First-principles data

Formula  Space group  System  Method  Remark  Result
RuAg2  Fm-3m  (111) surface, 7.2 Å film  PBEsol  -  E$_{vac}$ − E$_F$ 4.88 eV
tetragonal WSi$_2$  -  (001) slab, 3.9 Å film  PW91  -  electronic DOS in a window of about ±0.2 eV centered on the Fermi energy 1.094 states/eV per atom
Ba2OS  P3m1  (11-20) surface, 9.2 Å film  revTPSS  -  ionization potential 3.88 eV
Nb2C  P-3m1  (10-10) surface, 16.3 Å film  PET-OMAD-S (machine-learned potential)  -  γ$_{surf}$ 2.93 J m⁻²
Mg$_3$P$_2$  Pn$\bar{3}$m  selenium atom occupying a phosphorus lattice site (Se$_\text{P}$), 6.25% Se  r²SCAN  -  cell length a 5.994 Å; mean distance between the dopant and its 6 nearest neighbours 2.776 Å; relative change in volume per atom 0.615 %
Al$_3$InSb$_3$As  R3m  -  r2SCANh  -  calculated E$_g$ 1.35 eV
Ni$_2$B  I4/mcm  -  PBE+rVV10L  -  electronic DOS in a window of about ±0.2 eV centered on the Fermi energy 0.608 states/eV per atom
Ge$_2$Si$_3$  C2/m  (001) slab, 5.3 Å film, hydrogen-capped  PBE0@PBE  -  conduction band minimum below the vacuum level 2.40 eV
TaWS$_2$Se$_2$  P$\bar{6}$m2  niobium atom occupying a tantalum lattice site (Nb$_\text{Ta}$), 1 in 4  rev-vdW-DF2  doubtful  electronic DOS in a window of about ±0.4 eV centered on the Fermi energy 0.389 states/eV per atom
alpha-As$_2$Te$_3$  -  sheet, 1 layer  PBE+D3(BJ)  -  harmonic average of the effective mass of holes over crystal directions 0.264 m_e
GeSi$_2$C$_2$Sn  P3m1  (11$\bar{2}$0) slab, 5.3 Å film  PBE  -  conduction band minimum below the vacuum level 4.42 eV
InSbSeTe2  R3m  sheet, 2 layers  PBE+D3(BJ)  doubtful  ionization potential 4.37 eV
AgPbSn  Fmmm  (110) slab, 7.4 Å film  PBEsol  -  E$_{vac}$ − E$_F$ 4.00 eV
Hf$_3$Zr$_2$S$_{10}$  P$\bar{3}$m1  neutral vacancy on the sulfur sublattice (V$_\text{S}$) (site 2 of 5), 45-atom cell, from the pure elements  SevenNet-l3i5 (machine-learned potential)  doubtful: it includes the strain energy of another functional's geometry  defect formation energy 2.44 eV
B2 LiHg  -  silver atom occupying a mercury lattice site (Ag$_\text{Hg}$), 1 in 16  r²SCAN  -  electronic DOS in a window of about ±0.4 eV centered on the Fermi energy 0.295 states/eV per atom
AlB2-type MoB$_2$  -  neutral vacancy on the molybdenum sublattice (V$_\text{Mo}$), 24-atom cell, B-rich  PBEsol  -  defect formation energy -0.61 eV
BiTaS$_4$  Cm  sheet, 1 layer  PBE+D3(BJ)  -  electronic DOS in a window of about ±0.2 eV centered on the Fermi energy 0.263 states/eV per atom
Ge$_3$C$_5$  P$\bar{4}$3m  boron atom occupying a germanium lattice site (B$_\text{Ge}$), 1 in 24  GFN1-xTB (tight binding)  -  calculated width of the largest electronic gap close to E$_F$ 2.422 eV; calculated occupied-unoccupied gap 0.000 eV
Cd$_2$SSe  R3m  (11$\bar{2}$0) slab, 4.3 Å film  PBE  -  γ$_{surf}$ 0.24 J m⁻²
Mg$_5$S$_3$Se$_2$  Cm  (010) slab, 4.1 Å film  PBEsol  -  conduction band minimum below the vacuum level 3.29 eV
PbSc$_2$SnO$_6$  R3  -  r²SCAN  -  volume 13.1 Å³ per atom
ThNi$_2$  Fd$\bar{3}$m  gold atom occupying a nickel lattice site (Au$_\text{Ni}$), 1 in 16  PET-OMat-S (machine-learned potential)  -  substitutional energy 0.02 eV
HgZnSSe  P3m1  (11$\bar{2}$0) slab, 8.0 Å film  HSE06  -  ionization potential 6.19 eV
TaNb$_3$P$_4$  C2  neutral vacancy on the phosphorus sublattice (V$_\text{P}$) (site 3 of 3), 32-atom cell, from the pure elements  PET-OMat-S+D3(BJ) (machine-learned potential)  -  defect formation energy 4.63 eV